Within GFN1-xTB (tight binding), V substituting for Nb (7-fold site) in Nb5Se4 [I4/m] (1 in 15) is found to have a mean density of states in a window of roughly ±0.4 eV centred on E$_{F}$ of 1.560 states/eV per atom.